Rb2BaNb2O7 (space group #12) / r2SCAN / density: 5.41 g/cm³ / energy above competing phases: -31 meV/atom / cohesive energy: 5.86 eV/atom
Zn2GeSiP4 (space group I-4) / r2SCAN+rVV10 / density: 3.84 g/cm³ / energy above competing phases: 0 meV/atom / cohesive energy: 3.64 eV/atom
CoRu4Si (space group #123) / r2SCAN / density: 10.55 g/cm³ / energy above competing phases: 158 meV/atom / cohesive energy: 5.83 eV/atom / states at Fermi level: 0.79 per eV per atom
VFe3Al2 (space group #164) / r2SCAN / density: 6.23 g/cm³ / energy above competing phases: 59 meV/atom / cohesive energy: 4.51 eV/atom / states at Fermi level: 0.62 per eV per atom
PrThCo4 (space group #160) / r2SCAN / density: 10.23 g/cm³ / energy above competing phases: 106 meV/atom / states at Fermi level: 0.54 per eV per atom
half-Heusler MgAuSn / r2SCAN / density: 8.46 g/cm³ / energy above competing phases: -66 meV/atom / cohesive energy: 3.27 eV/atom / states at Fermi level: 0.33 per eV per atom
Cd3BeS4 (space group #121) / r2SCAN / density: 4.47 g/cm³ / energy above competing phases: 32 meV/atom / cohesive energy: 3.23 eV/atom
NaTi(HPO4)(PO4) (space group #7) / r2SCAN+U / density: 3.00 g/cm³ / energy above competing phases: 62 meV/atom
cubic CsPbF3 (space group Pm-3m) / r2SCAN+rVV10 / density: 5.96 g/cm³ / energy above competing phases: 22 meV/atom / cohesive energy: 4.03 eV/atom [lab value: density 6 g/cm³]
Ca2Cu (space group #62) / optB86b-vdW / density: 2.71 g/cm³ / energy above competing phases: -4 meV/atom / states at Fermi level: 0.74 per eV per atom
SrCu3Ge4O12 (space group Im-3) / r2SCAN+U / density: 6.60 g/cm³ / energy above competing phases: 45 meV/atom
Gd5Te7 (space group C2/m) / r2SCAN / density: 7.01 g/cm³ / energy above competing phases: 19 meV/atom / cohesive energy: 4.63 eV/atom / states at Fermi level: 0.20 per eV per atom
HfNb3C4 (space group #12) / r2SCAN / density: 9.10 g/cm³ / energy above competing phases: 4 meV/atom / cohesive energy: 7.77 eV/atom / states at Fermi level: 0.34 per eV per atom
CdZn2Te3 (space group Imm2) / r2SCAN+rVV10 / density: 5.75 g/cm³ / energy above competing phases: 6 meV/atom / cohesive energy: 2.56 eV/atom
PrBi3Se6 (space group #11) / r2SCAN+rVV10 / density: 7.11 g/cm³ / energy above competing phases: 5 meV/atom
CaMg2F6 (space group #136) / r2SCAN / density: 3.02 g/cm³ / energy above competing phases: 50 meV/atom / cohesive energy: 5.12 eV/atom
Zn3ScAlO6 (space group #160) / r2SCAN / density: 4.92 g/cm³ / energy above competing phases: 38 meV/atom / cohesive energy: 5.13 eV/atom
Tl2Cu2ZrS4 (space group #12) / r2SCAN+rVV10 / density: 6.76 g/cm³ / energy above competing phases: 8 meV/atom / cohesive energy: 4.36 eV/atom
Fe8Si (space group #139) / r2SCAN / density: 7.55 g/cm³ / energy above competing phases: 40 meV/atom / cohesive energy: 4.74 eV/atom / states at Fermi level: 0.72 per eV per atom
La4GeSbTe2 (space group #10) / r2SCAN / density: 6.15 g/cm³ / energy above competing phases: 5 meV/atom / cohesive energy: 4.96 eV/atom / states at Fermi level: 0.30 per eV per atom
YAuIn (space group #189) / r2SCAN / density: 9.74 g/cm³ / energy above competing phases: -75 meV/atom / cohesive energy: 4.18 eV/atom / states at Fermi level: 0.34 per eV per atom
orthorhombic dicalcium silicide / r2SCAN / density: 2.18 g/cm³ / energy above competing phases: -43 meV/atom / cohesive energy: 3.49 eV/atom [lab value: density 2.12 g/cm³ (X-ray)]
Lu2MgS4 thiospinel / r2SCAN / density: 5.08 g/cm³ / energy above competing phases: -13 meV/atom / cohesive energy: 5.32 eV/atom
BiInS4 (space group #10) / r2SCAN+rVV10 / density: 5.37 g/cm³ / energy above competing phases: 271 meV/atom / cohesive energy: 3.16 eV/atom